formula & case & method & result \\
\hline
fluorinated bixbyite Y2O3(111), with 9.3 F per nm² & recoil ejection of O from the surface, kick along the outward normal to the O atom, which has 3 O-Y bonds to the surface and lies 0.35 Å below the highest atom, 1.94 nm² cell at 0 K, one trajectory after a recoil of 10.97 eV & r²SCAN molecular dynamics & surface-normal KE of O (t = 50.41 fs) 1.82 eV; surface-normal KE of O (t = 62.06 fs) 1.58 eV \\
fluorinated rutile SnO2(110), with 4.7 terminal F and 4.7 bridging F per nm² & recoil ejection of O from the surface, kick along the outward normal to the O atom, which has 3 O-Sn bonds to the surface and lies 2.02 Å below the highest atom, 1.29 nm² cell at 0 K, one trajectory after a recoil of 9.171 eV & r²SCAN molecular dynamics & surface-normal KE of O (t = 71.14 fs) 0.92 eV \\